{"compound": "La3Rh2PdIn3", "space_group": "P-62m", "method": "r2SCAN meta-GGA", "second-order elastic constant C11 [GPa]": 116, "second-order elastic constant C12 [GPa]": 66.8, "second-order elastic constant C13 [GPa]": 75.7, "second-order elastic constant C33 [GPa]": 123, "second-order elastic constant C44 [GPa]": 40.1}
{"compound": "Pt2PdCa2", "space_group": "Immm", "method": "r2SCAN meta-GGA", "second-order elastic constant C44 [GPa]": 24.5, "second-order elastic constant C55 [GPa]": 17.9, "second-order elastic constant C66 [GPa]": 44.4}
{"compound": "Ca2Cu3ZnGe4", "space_group": "P-4m2", "method": "r2SCAN meta-GGA", "second-order elastic constant C11 [GPa]": 130, "second-order elastic constant C12 [GPa]": 44.3, "second-order elastic constant C13 [GPa]": 67.8, "second-order elastic constant C33 [GPa]": 138, "second-order elastic constant C44 [GPa]": 35.9, "second-order elastic constant C66 [GPa]": 38.5}
{"compound": "Ti3Zn4Al2", "space_group": "C2/m", "method": "r2SCAN meta-GGA", "second-order elastic constant C11 [GPa]": 241, "second-order elastic constant C12 [GPa]": 67.4, "second-order elastic constant C13 [GPa]": 47.6, "second-order elastic constant C22 [GPa]": 243, "second-order elastic constant C23 [GPa]": 64.6, "second-order elastic constant C33 [GPa]": 234}
{"compound": "ZnSr2SbP", "space_group": "Cmc21", "method": "r²SCAN+rVV10", "second-order elastic constant C11 [GPa]": 114, "second-order elastic constant C12 [GPa]": 27.9, "second-order elastic constant C13 [GPa]": 17.7, "second-order elastic constant C22 [GPa]": 79.0, "second-order elastic constant C23 [GPa]": 19.4, "second-order elastic constant C33 [GPa]": 69.6}
{"compound": "ZnIr4Y2Ge3", "space_group": "P-4m2", "method": "r2SCAN meta-GGA", "second-order elastic constant C11 [GPa]": 209, "second-order elastic constant C12 [GPa]": 156, "second-order elastic constant C13 [GPa]": 145, "second-order elastic constant C33 [GPa]": 227, "second-order elastic constant C44 [GPa]": 41.3, "second-order elastic constant C66 [GPa]": 61.0}
{"compound": "Fe2V5", "space_group": "C2/m", "method": "r2SCAN meta-GGA", "second-order elastic constant C11 [GPa]": 270, "second-order elastic constant C12 [GPa]": 73.7, "second-order elastic constant C13 [GPa]": 78.7, "second-order elastic constant C22 [GPa]": 254, "second-order elastic constant C23 [GPa]": 61.2, "second-order elastic constant C33 [GPa]": 246}
{"compound": "GaScO3", "space_group": "R-3", "method": "r2SCAN meta-GGA", "second-order elastic constant C15 [GPa]": 29.2}
{"compound": "Rh2LaP", "space_group": "Cmcm", "method": "r2SCAN meta-GGA", "second-order elastic constant C44 [GPa]": 57.6, "second-order elastic constant C55 [GPa]": 90.4, "second-order elastic constant C66 [GPa]": 47.1}
{"compound": "SnGaZr6", "space_group": "Pm-3", "method": "r2SCAN meta-GGA", "second-order elastic constant C11 [GPa]": 204, "second-order elastic constant C12 [GPa]": 56.2, "second-order elastic constant C44 [GPa]": 44.5}
{"compound": "Cu3O2F2", "space_group": "P21/c", "method": "r2SCAN meta-GGA", "second-order elastic constant C44 [GPa]": 42.8, "second-order elastic constant C55 [GPa]": 36.4, "second-order elastic constant C66 [GPa]": 28.3, "second-order elastic constant C15 [GPa]": 13.5, "second-order elastic constant C25 [GPa]": 6.8, "second-order elastic constant C35 [GPa]": -0.2}
{"compound": "rock salt CaTe", "space_group": "Fm-3m", "method": "r²SCAN+rVV10", "second-order elastic constant C11 [GPa]": 96.4, "second-order elastic constant C12 [GPa]": 14.2, "second-order elastic constant C44 [GPa]": 20.8}
{"compound": "gamma′-V2O5", "space_group": "Pnma", "method": "r2SCAN meta-GGA", "second-order elastic constant C44 [GPa]": 21.8, "second-order elastic constant C55 [GPa]": 25.7, "second-order elastic constant C66 [GPa]": 20.5}
{"compound": "AlNa3As2", "space_group": "Ibam", "method": "r2SCAN meta-GGA", "second-order elastic constant C11 [GPa]": 28.4, "second-order elastic constant C12 [GPa]": 20.9, "second-order elastic constant C13 [GPa]": 14.1, "second-order elastic constant C22 [GPa]": 53.4, "second-order elastic constant C23 [GPa]": 21.7, "second-order elastic constant C33 [GPa]": 47.3}
{"compound": "Ni4VZr2As4", "space_group": "Pm", "method": "r2SCAN meta-GGA", "second-order elastic constant C46 [GPa]": -4.6}
{"compound": "GaSeS", "space_group": "P1", "method": "r²SCAN+rVV10", "second-order elastic constant C45 [GPa]": -1.7, "second-order elastic constant C46 [GPa]": -5.1, "second-order elastic constant C56 [GPa]": -8.6}
{"compound": "Zn4Pt4La3", "space_group": "Immm", "method": "r2SCAN meta-GGA", "second-order elastic constant C44 [GPa]": 19.8, "second-order elastic constant C55 [GPa]": 10.7, "second-order elastic constant C66 [GPa]": 53.8}
{"compound": "Mo5C2", "space_group": "C2/c", "method": "r2SCAN meta-GGA", "second-order elastic constant C11 [GPa]": 503, "second-order elastic constant C12 [GPa]": 181, "second-order elastic constant C13 [GPa]": 218, "second-order elastic constant C22 [GPa]": 470, "second-order elastic constant C23 [GPa]": 233, "second-order elastic constant C33 [GPa]": 446}
{"compound": "BiBa6Se4", "space_group": "Cmcm", "method": "r²SCAN+rVV10", "second-order elastic constant C11 [GPa]": 60.8, "second-order elastic constant C12 [GPa]": 25.2, "second-order elastic constant C13 [GPa]": 18.5, "second-order elastic constant C22 [GPa]": 46.7, "second-order elastic constant C23 [GPa]": 22.6, "second-order elastic constant C33 [GPa]": 53.4}
{"compound": "Zr4InC2Bi", "space_group": "P-6m2", "method": "r2SCAN meta-GGA", "second-order elastic constant C11 [GPa]": 235, "second-order elastic constant C12 [GPa]": 81.1, "second-order elastic constant C13 [GPa]": 70.5, "second-order elastic constant C33 [GPa]": 225, "second-order elastic constant C44 [GPa]": 78.0}
{"compound": "Ti3GeN2", "space_group": "P63/mmc", "method": "r2SCAN meta-GGA", "second-order elastic constant C11 [GPa]": 353, "second-order elastic constant C12 [GPa]": 116, "second-order elastic constant C13 [GPa]": 147, "second-order elastic constant C33 [GPa]": 368, "second-order elastic constant C44 [GPa]": 144}
{"compound": "VBiCaO5", "space_group": "P-1", "method": "r2SCAN meta-GGA", "second-order elastic constant C24 [GPa]": -11.0, "second-order elastic constant C25 [GPa]": 3.2, "second-order elastic constant C26 [GPa]": 4.6, "second-order elastic constant C34 [GPa]": -2.8, "second-order elastic constant C35 [GPa]": -17.4, "second-order elastic constant C36 [GPa]": -21.4}
{"compound": "Ga2CuSc8", "space_group": "C2/m", "method": "r2SCAN meta-GGA", "second-order elastic constant C11 [GPa]": 96.2, "second-order elastic constant C12 [GPa]": 51.0, "second-order elastic constant C13 [GPa]": 44.1, "second-order elastic constant C22 [GPa]": 122, "second-order elastic constant C23 [GPa]": 52.5, "second-order elastic constant C33 [GPa]": 104}
{"compound": "InZnPd2", "space_group": "P4/mmm", "method": "r2SCAN meta-GGA", "second-order elastic constant C11 [GPa]": 156, "second-order elastic constant C12 [GPa]": 140, "second-order elastic constant C13 [GPa]": 140, "second-order elastic constant C33 [GPa]": 159, "second-order elastic constant C44 [GPa]": 67.5, "second-order elastic constant C66 [GPa]": 59.1}
{"compound": "Cu3Ag", "space_group": "C2/m", "method": "r2SCAN meta-GGA", "second-order elastic constant C46 [GPa]": 4.6}
{"compound": "K2SrVB5O12", "space_group": "P21", "method": "r2SCAN meta-GGA", "second-order elastic constant C44 [GPa]": 17.0, "second-order elastic constant C55 [GPa]": 32.2, "second-order elastic constant C66 [GPa]": 15.9, "second-order elastic constant C15 [GPa]": -7.3, "second-order elastic constant C25 [GPa]": -1.7, "second-order elastic constant C35 [GPa]": -5.4}
{"compound": "Ni9Hf2Sc", "space_group": "P4/mmm", "method": "r2SCAN meta-GGA", "second-order elastic constant C11 [GPa]": 273, "second-order elastic constant C12 [GPa]": 145, "second-order elastic constant C13 [GPa]": 140, "second-order elastic constant C33 [GPa]": 272, "second-order elastic constant C44 [GPa]": 115, "second-order elastic constant C66 [GPa]": 116}
{"compound": "BiAl2Sc5", "space_group": "I4/mcm", "method": "r2SCAN meta-GGA", "second-order elastic constant C11 [GPa]": 143, "second-order elastic constant C12 [GPa]": 18.4, "second-order elastic constant C13 [GPa]": 54.8, "second-order elastic constant C33 [GPa]": 85.5, "second-order elastic constant C44 [GPa]": 59.3, "second-order elastic constant C66 [GPa]": 44.1}
{"compound": "ZnAu2Sc", "space_group": "Fm-3m", "method": "r2SCAN meta-GGA", "second-order elastic constant C11 [GPa]": 139, "second-order elastic constant C12 [GPa]": 114, "second-order elastic constant C44 [GPa]": 33.1}
{"compound": "Pd6VMg", "space_group": "P4/mmm", "method": "r2SCAN meta-GGA", "second-order elastic constant C11 [GPa]": 207, "second-order elastic constant C12 [GPa]": 142, "second-order elastic constant C13 [GPa]": 137, "second-order elastic constant C33 [GPa]": 202, "second-order elastic constant C44 [GPa]": 93.7, "second-order elastic constant C66 [GPa]": 98.5}
{"compound": "AlPdPt2", "space_group": "Fmmm", "method": "r2SCAN meta-GGA", "second-order elastic constant C44 [GPa]": 74.2, "second-order elastic constant C55 [GPa]": 95.8, "second-order elastic constant C66 [GPa]": 103}
{"compound": "Sc6CS5", "space_group": "C2/m", "method": "r2SCAN meta-GGA", "second-order elastic constant C44 [GPa]": 83.1, "second-order elastic constant C55 [GPa]": 85.4, "second-order elastic constant C66 [GPa]": 72.3, "second-order elastic constant C15 [GPa]": -15.8, "second-order elastic constant C25 [GPa]": 15.3, "second-order elastic constant C35 [GPa]": 0.7}